DFT results

## Sr2Te7O16 [P1]
r²SCAN results
bulk modulus: 28 GPa

## Pr$_{2}$O$_{2}$Te [I4/mmm]
r2SCAN+rVV10 results
bulk modulus: 79 GPa

## Pt3SeS2 [C2/c]
r²SCAN results
bulk modulus: 133 GPa

## BaCu2GeO4 [I41/acd]
r2SCAN+U results
bulk modulus: 70 GPa